DFT results

Y-substituted polar orthorhombic ZrO₂ with Y on 6.25% of cation sites and 1.56% of the O sites vacant to compensate it (epitaxially strained to the (001) plane of the polar phase at 0% biaxial strain, in its own lowest-energy orientation, single Zr₃₀Y₂O₆₃ SQS) was studied in r2SCAN+rVV10 (remark: not checked against measurements), where its total energy relative to the ferroelectric orthorhombic (Pca2_1) film equals 0.0 meV per formula unit. the ligand detachment step from Zn(C₂H₅)(hfac)* to Zn(C₂H₅)* + hfac* at the Ir(111) surface (hfac: hexafluoroacetylacetonate) was studied in RPBE//rev-vdW-DF2 (remark: the reactant is unbound in this method, so this means little), where its forward activation barrier from the adsorbed reactant equals 0.24 eV. the gas-phase dissociative electron attachment e⁻ + MoO2Cl(NMe2) → MoO2(NMe2) + Cl⁻ was studied in ωB97M-V//ωB97X-D3(BJ) (remark: not checked against measurements), where its thermodynamic threshold energy at 0 K equals 0.67 eV. La₃Sn₇ (Cmmm, #65) (r²SCAN meta-GGA geometry, axes labelled b, c, a from longest to shortest) was studied in r2SCAN + spin-orbit coupling + Boltzmann transport with a constant mean free path (remark: the same calculation in r2SCAN missed its lab check), where its weak-field ordinary Hall coefficient at 295 K with the magnetic field along the a axis equals 2.79 ×10⁻¹⁰ m³/C, its weak-field ordinary Hall coefficient at 295 K with the magnetic field along the b axis equals -6.45 ×10⁻¹⁰ m³/C, its ordinary Hall coefficient R_0 in the low-field limit (T = 295 K, H ∥ c, negative for electrons) equals 11.4 ×10⁻¹⁰ m³/C and its ordinary Hall coefficient R_0 in the weak-field limit at 295 K, averaged over directions (negative for electron-like carriers) equals 2.59 ×10⁻¹⁰ m³/C. Within DFT-r2SCAN, an In atom (bonded to 6 O; to 5 O without the defect; 3.51 Å from the defect) at an O vacancy (charge +2; the missing O was bonded to 2 In, 1 Ga and 1 Zn; nearest metals In at 2.0 Å, Zn at 2.1 Å, Ga at 2.3 Å, In at 2.8 Å and In at 2.8 Å) in InGaZnO₄ quenched into the amorphous state at 3 K ps⁻¹ (remark: not checked against measurements; a learned potential made the glass; includes a lasting rearrangement of the glass; without the cell's charged background, about 0.2 eV higher per unit of positive charge; with the core hole its sign may differ) is found to have an initial-state In 1s core-level binding energy shift relative to the In average in the defect-free film of -0.06 eV and a change in the atom's initial-state In 1s binding energy on introducing the defect of -0.21 eV. Within PBEsol ΔSCF on r2SCAN+rVV10 geometries, a surface Mo atom (bonded to 10 Mo, and to 2 C and Mo of the adsorbate; 0.1 Å above the adsorbate-free surface's top heavy atom) beside the adsorbed product of the step Mo(CO)6 → Mo(CO)5* + CO* on bare Mo(110) surface (0.89 nm⁻² coverage) (remark: its lab check passed, but had no case like this; the product may have lower forms) is found to have a Mo 3d5/2 core-level binding energy (CLBE, Fermi-level reference, aligned to one measured peak) of 227.84 eV and a XPS chemical shift of Mo 3d5/2 from the substrate component of -0.06 eV. a freestanding HfO₂ membrane with (111) faces and 10 cation layers, derived from the monoclinic P21/c polymorph (clean surface) was studied in r2SCAN on r2SCAN+rVV10 geometries (remark: not checked against measurements), where its surface energy (mean of both faces) equals 1.49 J m⁻², its ΔE_tot w.r.t. the bulk P21/c phase equals 225.2 meV per cation and its unsigned vacuum potential jump ΔV_vac between opposite faces equals 0.00 eV. Within r2SCAN on HSE06 geometries, a Pt(Si) center in α-quartz SiO₂ (charge 0, spin 1, about C2 symmetry, nucleus: O with 2 Si at 1.61 to 1.62 Å, 4.22 Å from the atom with the most spin, mean of 2 alike) (remark: in a test radical the isotropic part was over 25% off the all-electron value) is found to have an isotropic ¹⁷O hyperfine constant A_iso of -0.97 MHz and a ¹⁷O dipolar hyperfine coupling T (A∥ = a_iso + 2T) of -1.82 MHz. Within HSE06//r2SCAN+rVV10, a rearranged form of amorphous Si3N4 with NH2 and NH, after adsorbing 3.4 HF per nm² (1.16 nm² cell) (remark: a rebuilt layer, which a real surface needn't reach; one patch of a glass that a learned potential made) is found to have a vacuum-referenced VBM of the slab's upper half of -6.23 eV and a LUMO energy of the top half of the slab with respect to the vacuum level of -0.82 eV. C at the coincidence interface of Cu(111) with N-terminated WC-type TaN(0001) (most stable site, one solute atom per 0.66 nm², matched at 4:3 surface cells, rotated by 30°, TaN strained by -0.6% and -0.6%) was studied in DFT-r2SCAN (remark: an idealized interface, with no sites tried inside the TaN), where its nearest N neighbor distance of the C solute equals 1.29 Å, its Bader charge of the carbon solute equals 0.24 e and its Voronoi atomic volume of segregated C equals 9.3 Å³. Zn/Hf co-substituted wurtzite AlN with cation-site fractions of 16.7% Zn and 16.7% Hf ((0001) film, ε_xx = ε_yy = -2%, single SQS cell (Al₃₂Zn₈Hf₈N₄₈)) was studied in DFT-r2SCAN (remark: not checked against measurements), where its longitudinal bulk acoustic wave velocity along the c axis, open circuit equals 7.84 km/s. Within B2GP-PLYP-D3(BJ)//ωB97X-D3(BJ), the gas-phase dissociative ionization e⁻ + SiMe2(NHtBu) → SiMe2⁺ + NHtBu + 2 e⁻ (remark: not checked against measurements) is found to have a thermodynamic threshold energy at 0 K of 10.87 eV. Within HSE06 ΔSCF on r2SCAN geometries, Mg on Al's site in alpha-Al2O3 (R-3c) (charge -1, atom: Al with 6 O at 1.89 to 1.93 Å, 2.7 Å from the defect) (remark: such values missed their lab check, which had only other elements) is found to have an Al 2p core-level shift relative to the perfect crystal of -0.57 eV. The reaction Ru(EtCp)2 → C14H17Ru* + H* (by C-H scission; Ru(EtCp)2 = bis(ethylcyclopentadienyl)ruthenium) at a full inhibitor layer of butylphosphonic acid (bound by BuPO3H2 → PC4H10O3* + ½ H2; 5.7 per nm²), less one molecule per cell, on pristine Ru(0001) (1.57 nm² periodic slab, gas held at 10 Pa) was studied in transition-state theory on rev-vdW-DF2//r2SCAN+rVV10 (remark: not checked against measurements; assumes that the H is carried off; the reference layer relaxed to a lower form; with estimated vibrations), where its log₁₀ of the net reaction rate per surface site (s⁻¹) at 150 °C, side reactions ignored equals -18.1, its log₁₀ of the net reaction rate per surface site (s⁻¹) at 250 °C, side reactions ignored equals -15.0 and its log₁₀ of the net reaction rate per surface site (s⁻¹) at 350 °C, side reactions ignored equals -13.0. Within optB88-vdW//rev-vdW-DF2, the reaction Al(EtCp)Cl* → Al(EtCp)* + Cl* on Al-terminated RuAl(100) (remark: the same calculation in rev-vdW-DF2 missed its lab check; the top lies below the separated reactants or products) is found to have a forward activation barrier from the adsorbed reactant of 0.32 eV. aqueous silicon–hydrogen bond oxidation in the SiH(SiH₃)₂–H cluster model of Si with H₂O₂ as the oxidizer (microsolvated by 3 additional H2O, c(etchant) = 1 mol/L, oxidation in multiple steps) was studied in DLPNO-CCSD(T)/CBS//B3LYP-D4 plus ωB97M-V/SMD solvation (remark: this method missed its lab check; the change with temperature is unreliable), where its log10 of the Eyring rate constant per bond (s⁻¹) at 80 °C and 1 M etchant equals -10.5. An O atom (bonded to 1 In, 1 Ga and 1 Zn; 2.69 Å from the defect) at an O vacancy holding one H (charge +1; as H on metal; the missing O was bonded to 1 In, 2 Ga and 1 Zn; nearest metals Zn at 1.9 Å, In at 2.0 Å, Ga at 2.4 Å, Ga at 2.9 Å and Ga at 3.2 Å) in amorphous oxide with a metal composition of In:Ga:Zn = 1:2:1 was studied in DFT-r2SCAN (remark: such values missed their lab check; a learned potential made the glass; includes a lasting rearrangement of the glass), where its ¹⁷O C_Q equals 4.79 MHz and its η (EFG) equals 0.58. Within detailed balance with unit sticking on rev-vdW-DF2, CH₃CH₂CH₃ adsorbate on Mo₅Si₃(110), Si-terminated (remark: this method missed its lab check on binding energies) is found to have a common logarithm of the desorption rate coefficient k_des in s⁻¹ at 200 °C of 11.9, a common logarithm of the desorption rate coefficient k_des in s⁻¹ at 300 °C of 12.3 and a common logarithm of the desorption rate coefficient k_des in s⁻¹ at 400 °C of 12.6. Within ωB97M-V//PBE0-D3(BJ), the gas-phase reaction Ir(CH2CHCHCH2)Cp → IrCp + CH2CHCHCH2 (remark: not checked against measurements) is found to have a reaction enthalpy Δ_rH at T = 298 K of 450.8 kJ mol⁻¹. A Zn atom (bonded to 4 O; 3.64 Å from the defect) at an O vacancy holding two H (charge 0; as two H on metals; the missing O was bonded to 1 In and 3 Zn; nearest metals Zn at 1.9 Å, Zn at 2.1 Å, Zn at 2.2 Å, In at 2.3 Å and Zn at 3.0 Å) in indium zinc oxide (amorphous, 1 In per 3 Zn) was studied in DFT-r2SCAN (remark: such values missed their lab check; a learned potential made the glass; the sign means little, as η is near 1), where its ⁶⁷Zn quadrupole coupling constant (C_Q) equals 17.5 MHz and its η (EFG) equals 0.99. Within CCSD(T)//ωB97X-D3(BJ), dissociative electron attachment to gas-phase AlHFCl yielding AlHF⁻ + Cl (remark: not checked against measurements) is found to have a thermodynamic threshold energy at 0 K of 3.76 eV. A Ga atom (bonded to 4 O; 2.41 Å from the defect) at interstitial H (charge -1; as a hydroxyl; nearest metals Ga at 2.4 Å, In at 2.6 Å, Ga at 2.9 Å, Ga at 3.0 Å and Ga at 3.1 Å) in indium gallium oxide (amorphous, 1 In per 1 Ga) was studied in DFT-r2SCAN (remark: not checked against measurements; a learned potential made the glass; metals trap two of the electrons, and in HSE06 such forms are almost never as stable as charge +1; includes a lasting rearrangement of the glass; without the cell's charged background, about 0.2 eV higher per unit of positive charge; with the core hole its sign may differ), where its initial-state Ga 1s core-level binding energy shift relative to the Ga average in the defect-free film equals 0.04 eV and its change in the atom's initial-state Ga 1s binding energy on introducing the defect equals -0.19 eV. the aqueous reaction HF + Si(OH)2(CH2SiH3)2 → SiH3(CH3) + SiF(OH)2(CH2SiH3) (undissociated molecules at 1 mol/L in pure water, no explicit solvent) was studied in DLPNO-CCSD(T)/CBS//B3LYP-D4 plus ωB97M-V/SMD solvation (remark: checked against only a few measurements; the continuum hydrates HF too weakly), where its ΔG at 25 °C equals -136.2 kJ mol⁻¹. Slip by 1/2[1-10] on (110) in ZnS (F4̄3m, #216) was studied in DFT-r2SCAN, where its Burgers vector magnitude of the slip equals 3.812 Å. Within r2SCAN+rVV10, wurtzite AlN with 8.33% In on the cation sublattice ((0001)-oriented film at -1% epitaxial strain, biaxial, one Al₄₄In₄N₄₈ special quasirandom structure, uniform switching through the hexagonal layered (h-BN-type) phase) (remark: not checked against measurements) is found to have a ferroelectric switching energy barrier of 554.3 meV per formula unit, an E_reversed − E_initial (dopants fixed in place) of 0.1 meV per formula unit and a P_s along c (ΔP/2) of 137.3 μC/cm2. Within CCSD(T)//ωB97X-D3(BJ), the gas-phase oxidative addition Rh(EtCp) + NH3 → RhH(EtCp)(NH2) (remark: the same calculation in ωB97M-V missed its lab check on activation energies; its basis overbinds saddles with such heavy atoms, so the barrier is probably too low) is found to have an activation enthalpy ΔH‡ at 298 K for the singlet pathway from isolated reactants of -10.7 kJ mol⁻¹. the gas-phase dissociative electron attachment e⁻ + SiHFCl2 → SiHCl2 + F⁻ was studied in CCSD(T)//ωB97X-D3(BJ) (remark: not checked against measurements), where its thermodynamic threshold energy at 0 K equals 3.35 eV. Within HSE06 on r2SCAN geometries, an extra Sb atom in amorphous Si3N4 (charge 0, mean over cells) (remark: not checked against measurements; a learned potential made the glass; a saddle is unconfirmed; the guest binds to a flaw of the glass in some cells; a lower path may be missing) is found to have an E_m (10 Å, from lowest-energy site) of 5.50 eV. Mo_4 cluster on monolayer WS₂ (putative global minimum, unreacted with the surface) was studied in HSE06+D3(BJ)//r2SCAN+rVV10 (remark: the same calculation in r2SCAN+rVV10 missed its lab check), where its energy gain per atom on clustering of isolated adatoms (positive if clustering is favourable) equals 1.69 eV, its average energy per atom needed to remove all atoms of the cluster from the surface to vacuum as free atoms equals 2.74 eV and its reaction energy for dissociation into adsorbed fragments of 2 and 2 atoms equals 2.81 eV. wurtzite Al0.75Sc0.25N with Y on 16.7% of the cation sites ((0001) film at -2% biaxial strain, one quasi-random Al28Sc12Y8N48 cell, uniform polarization reversal through the layered hexagonal structure) was studied in DFT-r2SCAN (remark: the same calculation in r2SCAN+rVV10 missed its lab check; real films switch at far lower fields), where its intrinsic coercive field from the maximum slope of the switching path, forward equals 31.2 MV/cm and its backward intrinsic coercive field (maximum-slope estimate from the switching path) equals 31.6 MV/cm. An Au(Si)-Fᵢ pair in Si (charge +1, spin 1/2, about Cs symmetry, nucleus: Au with 6 Si at 2.44 to 2.91 Å and 1 F at 2.57 Å, part of the defect, 2.46 Å from the atom with the most spin) was studied in DFT-HSE06 (remark: transition-metal guests' couplings missed their lab check), where its A_iso(¹⁹⁷Au) equals -71.8 MHz and its axial hyperfine constant b of the ¹⁹⁷Au nucleus (where A∥ = a + 2b) equals 14.8 MHz. the decomposition of the SiF adsorbate to F and Si adatoms on rhodium (111) was studied in harmonic transition-state theory on RPBE//rev-vdW-DF2, where its log10(k_f/s⁻¹) at 200 °C equals -8.9, its log10(k_f/s⁻¹) at 300 °C equals -5.1, its log10(k_f/s⁻¹) at 400 °C equals -2.4 and its log₁₀(k_−1/s⁻¹), reverse step, per site with θ = 1 for each reacting adsorbate, T = 300 °C equals 11.9.